Calculated properties

Q: What does transition-state theory on HSE06-D3(BJ)//r²SCAN+rVV10 give for H2 adsorbed on β-Si3N4(0001) with 6.0 OH and 6.0 NH per nm², carrying the product of O-H* + MoCl5 → O-MoCl4* + HCl (supercell area of 1.50 nm²) (remark: not checked against measurements; the precursor's own reaction is doubtful; the slab has a lower form)?
A: The log10 of the rate constant of molecular desorption in s⁻¹ (150 °C) is 12.0, the log10 of the rate constant of molecular desorption in s⁻¹ (250 °C) is 12.0, the log10 of the rate constant of molecular desorption in s⁻¹ (350 °C) is 11.9 and the log10 of the rate constant of molecular desorption in s⁻¹ (450 °C) is 11.8.

Task: estimate the HSE06 on r²SCAN geometries result for a Zn atom (bonded to 4 O; 3.71 Å from the defect) at an O vacancy holding two H (charge +2; as one H on metal and a hydroxyl; the missing O was bonded to 1 In, 1 Ga and 1 Zn; nearest metals In at 2.0 Å, Ga at 2.0 Å, Zn at 2.5 Å, Zn at 2.9 Å and Ga at 2.9 Å) in amorphous phase of InGaZnO4 (3 K/ps quench) (remark: such values missed their lab check; a learned potential made the glass).
Answer: quadrupole coupling C_Q of ⁶⁷Zn -14.1 MHz

Q: What does HISS give for oxygen vacancy (V_O) close to the interface between amorphous HfO2 and amorphous InGa3Zn2O8 (interface 2, depth 3.0 Å into a-HfO2, first shell of 3 Hf, Fermi energy at the a-InGa3Zn2O8 VBM, molecular O2 as reference) (remark: one site in one model; not checked against measurements)?
A: The formation energy (charge +1) is 2.19 eV and the formation energy (charge 0) is 6.63 eV.

Task: estimate the B2GP-PLYP-D3(BJ)//ωB97X-D3(BJ) result for the gas-phase dissociative ionization e⁻ + SFBr → SF + Br⁺ + 2 e⁻ (remark: not checked against measurements).
Answer: thermochemical threshold energy at 0 K 13.86 eV

Q: What does r²SCAN+rVV10//rev-vdW-DF2 give for SiClF2* → SiF2* + Cl* on the Si-terminated tetragonal MoSi2(112) surface (remark: the same calculation in rev-vdW-DF2 missed its lab check; the saddle has no imaginary mode on a rigid slab)?
A: The activation barrier from the adsorbed reactant is 0.26 eV.

Task: estimate the r²SCAN-D4/SMD//B3LYP-D4 result for the aqueous cleavage of the Si-H bond of Si(SiH3)(CH3)(OH)-H (a cluster model of silicon with carbon) by F⁻ (explicit solvation by 3 further H2O, 1 mol dm⁻³ etchant, by an associative mechanism) (remark: this method missed its lab check; the change with temperature is unreliable).
Answer: log10 of the Eyring rate per bond in s⁻¹ (80 °C, 1 mol/L of etchant) 0.7

Task: estimate the r²SCAN+rVV10 result for the etch step *TiCl2 + *Cl → TiCl3(g) (the Ti is an adatom, and takes Cl from the terrace) on Ti(0001) with 0.8 Cl per nm² on its terrace (1.19 nm² cell) (remark: other bonds change too; r2SCAN+rVV10's magnetism here may be an artefact; the open-shell product is less sure).
Answer: zero-point correction to the reaction energy (to the separated products) -0.04 eV

Task: estimate the DFT-PBEsol result for HfO2 (Pca2₁) ((101) film, biaxial strain ε = +1%, uniform switching, spacer layer becoming polar and polar layer becoming spacer) (remark: the same calculation in r2SCAN+rVV10 missed its lab check; real films switch at far lower fields).
Answer: intrinsic coercive field from the path's steepest slope (forward) 17.1 MV/cm and intrinsic coercive field from the path's steepest slope (backward) 16.8 MV/cm